First-principles data

## ZnMgO₂ (space group Cm), oxygen-site nitrogen (N_O) (site 1 of 8), 1 of 16 replaced
B3LYP results
remark: doubtful
calculated widest gap in the density of states around EF: 2.330 eV
measured: Mg0.5Zn0.5O (alloy): band gap = 4.5 eV (film)

## InGaSe2, sheet
HSE06 results
calculated widest gap in the density of states around EF: 2.568 eV
calculated highest occupied to lowest unoccupied eigenvalue gap: 2.568 eV